## FrInO2 in I-42d, No. 122
r²SCAN+D3(BJ)-ATM results
remark: doubtful: it includes the strain energy of another functional's geometry
E_f: -1.66 eV per atom

## Ag2CaSiTe4 in I-42m, No. 121
MACE-MPA-0 (machine-learned potential) results
E_f: -0.46 eV per atom